clean Si(111)-2×2 with adatoms, band of the symmetric Si-H stretch of SiH2 bonded to two Si (one mode per cell) at the reacting site after the step Si2H6(g) → Si2H5* + H* (at an adatom and the nearest rest atom (bare Si and bare Si)), lateral cell size 1.5 nm² | r2SCAN+rVV10 (remark: the product may have lower forms) | mean bond length ⟨r⟩ of the stretching bonds: 1.491 Å | longitudinal interatomic force constant (Cartesian IFC) of the bond: 16.1 eV/Å²
α-cristobalite SiO$_2$(101) surface with 4.9 single silanol groups per nm², band of the O-H stretch of weakly hydrogen-bonded OH bonded to Si (one mode per cell) at the reacting site before the step O-H* + GaMe3 → O-GaMe2* + CH4, lateral cell size 1.6 nm² | r2SCAN+rVV10 | mean bond length ⟨r⟩ of the stretching bonds: 0.968 Å | longitudinal interatomic force constant (Cartesian IFC) of the bond: 47.1 eV/Å² | H···O hydrogen-bond length: 2.30 Å
β-Si$_3$N$_4$(0001) with surface densities of 6.0 nm⁻² for NH$_2$ and 6.0 nm⁻² for NH, band of the antisymmetric N-H stretch of weakly hydrogen-bonded NH2 bonded to Si (2 modes per cell) at the reacting site before the step N-H* + SiH3(NiPr2) → N-SiH3* + HNiPr2, lateral cell size 1.5 nm² | rev-vdW-DF2 | mean bond length ⟨r⟩ of the stretching bonds: 1.021 Å
HfO$_2$($\bar{1}$11) (monoclinic, hydroxylated, terminal OH 2.3/nm², bridging OH 2.3/nm²), band of the O-H stretch of OH bonded to Hf (one mode per cell) at the reacting site before the step O-H* + MoO2Cl2 → O-MoO2Cl* + HCl, lateral cell size 1.3 nm² | rev-vdW-DF2 | mean bond length ⟨r⟩ of the stretching bonds: 0.972 Å